First-principles data

formula; space group; functional; result
CaNiP4O12; C2/c; r2SCAN+U; "elastic constant (C44) 57.8 GPa; elastic constant (C55) 33.2 GPa; elastic constant (C66) 31.0 GPa; elastic constant (C15) 8.1 GPa; elastic constant (C25) -8.6 GPa; elastic constant (C35) -8.0 GPa"
Sn₃PS₄F₃; #146; DFT (r2SCAN); "bulk over shear modulus 1.78; longitudinal sound speed 2.31 km/s; transverse sound speed 1.31 km/s; mean sound speed 1.45 km/s; Debye temperature 146 K; minimum lattice thermal conductivity 0.31 W/(m K)"
Hf₂FeCo; #123; DFT (r2SCAN); mean interband ε2 from 800 to 2500 nm 16
Cs₂LiAlBr₆; #225; r2SCAN+rVV10; distance to the next valence band 0.00 eV
V₆SiC₃; #11; DFT (r2SCAN); formation energy -0.55 eV per atom
Cs₄PuF₇; #12; DFT (r2SCAN); "nearest neighbours (Pu–F) 2.25 Å; nearest neighbours (Cs–F) 2.74 Å"
MnIn₃Cl₅; #140; r2SCAN+U+rVV10; distance to the next valence band of its spin 0.00 eV
Ni₄GaP; #26; DFT (r2SCAN); mean interband ε2 from 800 to 2500 nm 37